First-principles data

At the HSE06 level, CsRbLi2Mg2O4 (Cm) (remark: doubtful: it includes the strain energy of another functional's geometry) shows a mixing energy relative to CsLiMgO2 and RbLiMgO2 in the C2/m structure of 3.833 meV/atom.